Crystal	Space group	System	expt.	Functional	Remark	Result
GaAlB₂N₄	P1, #1	P1 order with 58% unlike pairs	-	PET-MAD-S 1.6 (machine-learned potential)	-	bulk modulus 209 GPa
β-P₄S₅	-	-	density = 2.26 g/cm³ (β, single crystal, X-ray density, X-ray diffraction)	r2SCAN+D3(BJ)	-	lattice constant a 6.363 Å; lattice constant b 10.85 Å; lattice constant c 6.599 Å; density 2.305 g/cm³; mean distance to the nearest neighbour 2.107 Å; β of the conventional cell 115.9 °
ordered CdSe₀.₇₅Te₀.₂₅	P3m1, #156	-1.2% biaxial strain in the (0001) plane	-	PBE	-	lattice constant a 4.407 Å; lattice constant c 14.72 Å; density 5.460 g/cm³; mean distance to the nearest neighbour 2.700 Å; shortest distance from Se to its first shell of neighbours 2.674 Å; longest distance from Se to its first shell of neighbours 2.694 Å
vacancy-ordered double perovskite Rb₂PtBr₆	Fm-3m, #225	-	-	PBE	doubtful	hole mass (harmonic mean over directions) 1.345 m_e
γ-Bi₂Sn₂O₇	-	+2% uniaxial strain along [001]	-	PBE+D3	-	hole mass (harmonic mean over directions) 3.334 m_e
rocksalt VN	-	-	formation enthalpy = -217.2 kJ/mol (298 K)	LDA	-	formation energy -1.42 eV/atom
AgLiMnS2	I-4m2	-	-	r2SCAN	not the ground state	density of states within about 0.2 eV of the Fermi level 0.087 states/eV per atom; spin polarisation near the Fermi level 10.35 %; largest spin moment on one atom 4.207 μB
SrNb₃S₆	R3m, #160	-	-	MACE-MPA-0 (machine-learned potential)	-	volume 20.0 Å³/atom
Ba3NBi	Pm-3m	-	-	r2SCAN	-	volume 34.1 Å³/atom
ordered InSe₀.₇₅S₀.₂₅	P3m1, #156	-	-	LDA	-	hole mass (harmonic mean over directions) 0.118 m_e; shear modulus (Hill average) 15.33 GPa; Young's modulus (Hill average) 39.35 GPa; elastic constant C11 73.44 GPa; elastic constant C12 24.60 GPa
Ti6GaAlC2	P4/mmm	-	-	MACE-MPA-0 (machine-learned potential)	-	formation energy -0.64 eV/atom
SnPbSi₁₄	P-42m, #111	-	-	PET-OMat-S (machine-learned potential)	-	bulk modulus 76 GPa
TaSiC₂	R3m, #160	-	-	RPBE	-	density of states within about 0.2 eV of the Fermi level 0.390 states/eV per atom; mean Fermi velocity 3.611 10⁵ m/s
Pd2AuHg	Fm-3m	-	-	LDA	without LO-TO splitting	highest zone-center phonon frequency 175 cm-1
HfSnO₄	P4/nbm, #125	-	-	r2SCAN	-	volume 11.1 Å³/atom
cubic BaRuO₃	-	+2% uniaxial strain along [111], other dimensions held	-	PBEsol	doubtful	density of states within about 0.2 eV of the Fermi level 0.665 states/eV per atom; largest spin moment on one atom 0.697 μB; energy relative to the unstrained cell 4.943 meV/atom